DFT results

Compound, Symmetry, Case, Method, Result
trigonal Ga2 In2 S1 Se3, P3m1, -1% (0001) biaxial strain, PBE+D3(BJ), electron effective mass 0.12 m_e
tetragonal B1 O4 Sb1, I4_1/amd, -, HSE06@PBE, calculated smallest direct gap 3.457 eV
cubic Ba1 Hf2 O6 Sr1, Fm-3m, "+1% biaxial strain in (111), no Poisson relaxation", GGA-PBEsol, calculated band gap 3.4 eV
LaOF, R-3m, on the lattice of GdOF, GGA-PBEsol, calculated band gap 4.3 eV